Task: estimate the LAK on r2SCAN geometries result for an O atom (bonded to 1 In and 2 Ga at 1.85 to 2.14 Å) in non-crystalline In-Ga oxide of metal composition In:Ga = 2:1 (undefected host, quenched structure no. 3) (remark: such values missed their lab check; a learned potential made the glass).
Answer: ¹⁷O quadrupole coupling C_Q (eQV_zz/h) -2.66 MHz

Q: What does LAK on r2SCAN geometries give for an O atom (neighbours Ga at 2.01 Å (which has 4 O), Zn at 2.07 Å (4 O), In at 2.18 Å (4 O), In at 2.25 Å (6 O); 1.93 Å from the defect) at an O vacancy with one H 4.2 Å away (charge -1; as H on metal; the missing O was bonded to 2 In and 2 Ga; the metals nearest to the vacant site are In at 1.6 Å, Zn at 1.8 Å, Ga at 1.9 Å, Ga at 3.1 Å and Ga at 3.6 Å) in non-crystalline In–Ga–Zn oxide with [In]:[Ga]:[Zn] = 2:3:1 (remark: such values missed their lab check; a learned potential made the glass; it may ionize in a larger cell; metals trap two of the electrons, and in HSE06 such forms are almost never as stable as charge +1)?
A: The ¹⁷O quadrupole coupling C_Q (eQV_zz/h) is 2.37 MHz and the EFG asymmetry parameter η is 0.23.